DFT results

Within r2SCAN, the Ti–C complex (Ti_Si–C_Si) in 4H-silicon carbide [P63mc] (4H polytype, charge -1, C1 symmetry, local vibrational mode: the 3rd highest of 5, in a phonon gap) (remark: its lab check passed, but had no case like this; less sure, as it changed much in a smaller cell) is found to have a harmonic frequency of 693 cm^-1.